DFT results

At the HSE06 hybrid DFT level, a Ga-site vacancy close to the Al2SiO5/GaN(0001) interface (GaN (0001) Ga-face against Al2SiO5, interface 1, 6.1 Å into GaN, site bonded to 4 N) (remark: one site in one model; the defect moves or rebonds away from this site) shows a total spin magnetic moment (q = +2) of 1 Bohr magnetons, a nearest N–N spacing across the vacancy for q = +2 of 1.43 Å and a largest Hirshfeld atomic magnetic moment, on N, in charge state +2 of 0.59 Bohr magnetons.

At the HSE06 hybrid DFT level, a C vacancy with added 4 H near the interface of SiO2 on the polar faces of 4H-SiC (3.8 Å into the 4H-SiC from interface 1, the Si face, (0001), of 4H-SiC against SiO2) (remark: one site in one model) shows a total spin magnetic moment (q = 0) of 0.00 Bohr magnetons.

According to HSE06 hybrid DFT, an O vacancy with added 2 H near the interface of amorphous HfO2 on amorphous SiO2 (1.2 Å into the amorphous HfO2 from interface 1) (remark: one site in one model; the passivant doesn't stay bonded at the defect) has a total spin magnetic moment (q = +3) of 1 Bohr magnetons and a largest Hirshfeld atomic magnetic moment, on Hf, in charge state +3 of 0.41 Bohr magnetons.

At the HSE06 hybrid DFT level, a silicon vacancy close to the Si(111)/SiO2 interface (site with 4 bonded Si neighbours, 4.9 Å into Si from interface 1) (remark: one site in one model) shows a total spin magnetic moment (q = -1) of 1 Bohr magnetons, a nearest Si–Si spacing across the vacancy for q = -1 of 2.66 Å and a largest Hirshfeld atomic magnetic moment, on Si, in charge state -1 of 0.24 Bohr magnetons.

At the HSE06 hybrid DFT level, a regular As-As bond with an added F atom near the Al2O3/As-terminated GaAs(001) interface (1.0 Å deep in GaAs, interface 1, top As-terminated GaAs(001)/Al2O3 interface) (remark: one site in one model; the passivant doesn't stay bonded at the defect; the defect moves or rebonds away from this site) shows a total spin magnetic moment (q = 0) of 1 Bohr magnetons, a length of the shortest bond formed by the F atom, with Al, charge state 0 of 1.681 Å, an atomic charge of F in the intrinsic atomic orbital basis, charge state 0 of -0.59 e and a largest Hirshfeld atomic magnetic moment, on As, in charge state 0 of 0.63 Bohr magnetons.

According to HSE06 hybrid DFT, V_O with NH added, near the amorphous ZrO2/amorphous Al2O3 interface (within non-crystalline Al2O3, 0.1 Å from interface no. 1) (remark: one site in one model) has a total spin magnetic moment (q = 0) of 0.00 Bohr magnetons.

According to HSE06 hybrid DFT, a regular Si atom (as a self-trapping site) near the interface of SiO2 on Si3N4 (2.4 Å into the amorphous Si3N4 from interface 1, at a site bonded to 4 N) (remark: one site in one model) has a total spin magnetic moment (q = -2) of 0.00 Bohr magnetons.

At the HSE06 hybrid DFT level, a vacant Si site near the interface between a SiO2 overlayer and Si0.5Ge0.5(001) constrained to the in-plane lattice of Si (d_int = 7.9 Å in Si0.5Ge0.5 (interface #1), 1NN shell: 2 Ge, 2 Si) (remark: one site in one model; the defect moves or rebonds away from this site) shows a total spin magnetic moment (q = -3) of 1 Bohr magnetons, a nearest Si–Si spacing across the vacancy for q = -3 of 2.43 Å and a largest Hirshfeld atomic magnetic moment, on Si, in charge state -3 of 0.15 Bohr magnetons.

According to HSE06 hybrid DFT, Ga_Si near the Si3N4/Al0.25Ga0.75N heterointerface on the polar faces (0.8 Å into the amorphous Si3N4 from interface 2, the N face, (000-1), of Al0.25Ga0.75N against Si3N4, at a site bonded to 4 N) (remark: one site in one model) has a total spin magnetic moment (q = 0) of 1 Bohr magnetons, a length of the shortest bond formed by the Ga atom, with N, charge state 0 of 1.816 Å, an atomic charge of Ga in the intrinsic atomic orbital basis, charge state 0 of 0.83 e and a largest Hirshfeld atomic magnetic moment, on N, in charge state 0 of 0.69 Bohr magnetons.

At the HSE06 hybrid DFT level, Si_Ga near the SiO2/GaN heterointerface on the polar faces (GaN (0001) Ga-face against SiO2, interface 1, 3.3 Å into GaN, site bonded to 4 N) (remark: one site in one model) shows a total spin magnetic moment (q = -1) of 0.00 Bohr magnetons, a length of the shortest bond formed by the Si atom, with N, charge state -1 of 1.722 Å and an atomic charge of Si in the intrinsic atomic orbital basis, charge state -1 of 1.42 e.